Fe₄H₃O₈ in P1, No. 1 | r2SCAN+U | ΔHf -1.4 eV/atom